DFT-PBEsol run on triclinic Au3Ge2 (#2), (100) surface, 9.8 Å thick layer finished: mean nearest-neighbour distance = 2.600 Å, distance between the top and bottom atomic planes of the slab = 8.395 Å, shortest nearest-neighbor distance = 2.566 Å
hybrid DFT (HSE06) run on orthorhombic PdCs2S2 (#71), (010) surface, 11.0 Å thick layer finished: mean nearest-neighbour distance = 2.776 Å, distance between the top and bottom atomic planes of the slab = 10.28 Å, shortest nearest-neighbor distance = 2.388 Å
hybrid DFT (HSE06) run on rhombohedral Al5As3Sb2 (#160), (11-20) surface, 4.1 Å thick layer finished: mean nearest-neighbour distance = 2.442 Å, distance between the top and bottom atomic planes of the slab = 2.923 Å, shortest nearest-neighbor distance = 2.391 Å
DFT (r2SCAN) run on tetragonal Cu2PtCo (#119), (100) surface, 3.7 Å thick layer finished: mean nearest-neighbour distance = 2.526 Å, distance between the top and bottom atomic planes of the slab = 1.976 Å, shortest nearest-neighbor distance = 2.518 Å
r2SCAN+rVV10 run on monoclinic ZrHfS2Te2 (#10), two-dimensional structure, 2-layer-thick film finished: mean nearest-neighbour distance = 2.653 Å, height difference Δz between the highest and lowest atoms = 10.29 Å, average layer-to-layer distance = 6.523 Å
DFT (r2SCAN) run on cubic CuNiMg2 (#225), (110) surface, 6.5 Å thick layer finished: mean nearest-neighbour distance = 2.580 Å, distance between the top and bottom atomic planes of the slab = 4.529 Å, shortest nearest-neighbor distance = 2.490 Å
DFT (r2SCAN) run on rhombohedral Ga4InNAs4 (#160), (11-20) surface, 5.9 Å thick layer finished: mean nearest-neighbour distance = 2.290 Å, distance between the top and bottom atomic planes of the slab = 4.539 Å, shortest nearest-neighbor distance = 1.846 Å
DFT-PBEsol run on Rh2Zr, thin (100)-oriented layer, thickness ≈ 11 Å, As substituted for the outermost Rh finished: mean nearest-neighbour distance = 2.610 Å, height difference Δz between the highest and lowest atoms = 9.591 Å, nearest-neighbour separation between a substitutional atom and the host film = 2.565 Å
DFT (r2SCAN) run on orthorhombic Mo6W5V (#71), (001) surface, 6.6 Å thick layer finished: mean nearest-neighbour distance = 2.656 Å, distance between the top and bottom atomic planes of the slab = 4.345 Å, shortest nearest-neighbor distance = 2.626 Å
DFT (r2SCAN) run on tetragonal PtBaGe3 (#107), (100) surface, 9.1 Å thick layer finished: mean nearest-neighbour distance = 2.679 Å, distance between the top and bottom atomic planes of the slab = 7.103 Å, shortest nearest-neighbor distance = 2.435 Å
DFT (r2SCAN) run on monoclinic Hf2S3 (#12), (010) surface, 21.2 Å thick layer finished: mean nearest-neighbour distance = 2.493 Å, distance between the top and bottom atomic planes of the slab = 19.84 Å, shortest nearest-neighbor distance = 2.419 Å
DFT-PBEsol run on Al4Cu2Co, thin (100)-oriented layer, slab thickness of about 12 Å, indexed in the ordered cell, Al atoms nearest the surface replaced with In finished: mean nearest-neighbour distance = 2.541 Å, height difference Δz between the highest and lowest atoms = 12.10 Å, nearest-neighbour separation between a substitutional atom and the host film = 2.625 Å
hybrid DFT (HSE06) run on SrTeF6 (C2/m), (100) surface, 8.9 Å film finished: mean nearest-neighbour distance = 2.050 Å, distance between the top and bottom atomic planes of the slab = 8.134 Å, shortest nearest-neighbor distance = 1.860 Å
DFT-PBEsol run on HoOF (R-3m), (0001) surface, 12.5 Å film finished: mean nearest-neighbour distance = 2.293 Å, distance between the top and bottom atomic planes of the slab = 10.83 Å, shortest nearest-neighbor distance = 2.247 Å
DFT-PBEsol run on cubic CoRuY2 (#225), (110) surface, 14.1 Å thick layer finished: mean nearest-neighbour distance = 2.794 Å, distance between the top and bottom atomic planes of the slab = 11.85 Å, shortest nearest-neighbor distance = 2.658 Å
DFT (r2SCAN) run on CsCNSe (Pnma), (010) surface, 6.3 Å film finished: mean nearest-neighbour distance = 1.831 Å, distance between the top and bottom atomic planes of the slab = 3.553 Å, shortest nearest-neighbor distance = 1.181 Å
DFT-PBEsol run on monoclinic Ag2Te2Se (#12), (100) surface, 6.9 Å thick layer finished: mean nearest-neighbour distance = 2.615 Å, distance between the top and bottom atomic planes of the slab = 5.237 Å, shortest nearest-neighbor distance = 2.545 Å
DFT-PBEsol run on Ru4Ir4Co, (100) film, about 8 Å thick (on the ordered crystal's own axes), with Cu for the outermost Ir finished: mean nearest-neighbour distance = 2.535 Å, height difference Δz between the highest and lowest atoms = 6.465 Å, nearest-neighbour separation between a substitutional atom and the host film = 2.520 Å
DFT-PBEsol run on orthorhombic NiFe3 (#71), (010) surface, 9.8 Å thick layer finished: mean nearest-neighbour distance = 2.411 Å, distance between the top and bottom atomic planes of the slab = 7.889 Å, shortest nearest-neighbor distance = 2.364 Å
DFT-PBEsol run on LaPtAs, (110) film, about 7 Å thick (on the ordered crystal's own axes), with Eu for the outermost La finished: mean nearest-neighbour distance = 2.633 Å, height difference Δz between the highest and lowest atoms = 6.177 Å, nearest-neighbour separation between a substitutional atom and the host film = 3.001 Å
DFT (r2SCAN) run on CaZn (R-3m), (11-20) surface, 4.3 Å film finished: mean nearest-neighbour distance = 2.765 Å, distance between the top and bottom atomic planes of the slab = 2.138 Å, shortest nearest-neighbor distance = 2.487 Å
DFT (r2SCAN) run on PdAuSb2 (P-3m1), (10-10) surface, 3.7 Å film finished: mean nearest-neighbour distance = 2.715 Å, distance between the top and bottom atomic planes of the slab = 1.964 Å, shortest nearest-neighbor distance = 2.689 Å
DFT-PBEsol run on Sn2In3Au3, thin (110)-oriented layer, ~10 Å thick ({110} of the parent tetragonal lattice), outermost In replaced by Sb finished: mean nearest-neighbour distance = 2.892 Å, height difference Δz between the highest and lowest atoms = 7.397 Å, nearest-neighbour separation between a substitutional atom and the host film = 2.729 Å
hybrid DFT (HSE06) run on tetragonal NaRbO (#129), (100) surface, 8.1 Å thick layer finished: mean nearest-neighbour distance = 2.392 Å, distance between the top and bottom atomic planes of the slab = 8.644 Å, shortest nearest-neighbor distance = 2.257 Å
DFT (r2SCAN) run on Ti4Fe5Al (P4/mmm), (110) surface, 6.2 Å film (remark: doubtful) finished: mean nearest-neighbour distance = 2.521 Å, distance between the top and bottom atomic planes of the slab = 4.552 Å, shortest nearest-neighbor distance = 2.472 Å
hybrid DFT (HSE06) run on trigonal Pb2MgS2Se (#156), (11-20) surface, 4.1 Å thick layer finished: mean nearest-neighbour distance = 2.601 Å, distance between the top and bottom atomic planes of the slab = 2.127 Å, shortest nearest-neighbor distance = 2.468 Å
DFT (r2SCAN) run on monoclinic IrSi (#14), (100) surface, 16.8 Å thick layer finished: mean nearest-neighbour distance = 2.402 Å, distance between the top and bottom atomic planes of the slab = 14.99 Å, shortest nearest-neighbor distance = 2.396 Å
DFT (r2SCAN) run on orthorhombic Ga2ZnSr (#63), (001) surface, 13.4 Å thick layer finished: mean nearest-neighbour distance = 2.691 Å, distance between the top and bottom atomic planes of the slab = 12.07 Å, shortest nearest-neighbor distance = 2.464 Å
DFT (r2SCAN) run on Pd3CuZn (Cmcm), (110) surface, 7.9 Å film finished: mean nearest-neighbour distance = 2.539 Å, distance between the top and bottom atomic planes of the slab = 7.220 Å, shortest nearest-neighbor distance = 2.449 Å
hybrid DFT (HSE06) run on K2NiF4-type ZrBa2O4, (100) surface, 10.4 Å thick layer finished: mean nearest-neighbour distance = 2.229 Å, distance between the top and bottom atomic planes of the slab = 8.436 Å, shortest nearest-neighbor distance = 1.983 Å
DFT (r2SCAN) run on hexagonal Pd2ZrSb (#194), (10-10) surface, 11.5 Å thick layer finished: mean nearest-neighbour distance = 2.677 Å, distance between the top and bottom atomic planes of the slab = 9.875 Å, shortest nearest-neighbor distance = 2.573 Å
DFT (r2SCAN) run on epsilon-Ti2N (#136), (001) surface, 4.5 Å thick layer finished: mean nearest-neighbour distance = 1.959 Å, distance between the top and bottom atomic planes of the slab = 3.094 Å, shortest nearest-neighbor distance = 1.902 Å